Calculations on [WOF3(H2O)2] (solvent: water) (octahedral, doublet) with B3LYP-D4/C-PCM with 12 explicit outer waters yield a d_avg(W–F) of 1.966 Å, an average W–O(oxo) bond length of 1.714 Å, an average W–O distance to the coordinated water molecules of 2.162 Å, a no. of H-bonds donated to outer H₂O of 4 and a no. of H-bonds accepted from outer H₂O of 4.

Calculations on [WOF4(H2O)] (solvent: water) (octahedral, singlet) with B3LYP-D4/C-PCM with 12 explicit outer waters yield a d_avg(W–F) of 1.887 Å, an average W–O(oxo) bond length of 1.702 Å, an average W–O distance to the coordinated water molecules of 2.200 Å, a no. of H-bonds donated to outer H₂O of 2 and a no. of H-bonds accepted from outer H₂O of 2.

With B3LYP-D4/C-PCM with 12 explicit outer waters, we obtain for [WOF3(OH)(H2O)] (solvent: water) (octahedral, singlet) a d_avg(W–F) of 1.919 Å, an average W–O(oxo) bond length of 1.713 Å, an average W–OH bond length of 1.838 Å, an average W–O distance to the coordinated water molecules of 2.268 Å, a no. of H-bonds donated to outer H₂O of 3 and a no. of H-bonds accepted from outer H₂O of 2.

With B3LYP-D4/C-PCM with 12 explicit outer waters, we obtain for [WOF5]⁻(aq) (octahedral, singlet) a d_avg(W–F) of 1.925 Å, an average W–O(oxo) bond length of 1.707 Å, a no. of H-bonds donated to outer H₂O of 0.00 and a no. of H-bonds accepted from outer H₂O of 4.